Within HISS, Sc on Si's site in 3C-SiC (F-43m) (net spin 0 μB at charge +1 and 1 μB at charge 0) (remark: the spin is unsure; may be a broken-symmetry spin state) is found to have a generalised configuration coordinate offset ΔQ between the +1 and 0 charge states of 1.21 amu^½ Å and a ΔR_max between charge states +1 and 0 of 0.17 angstrom.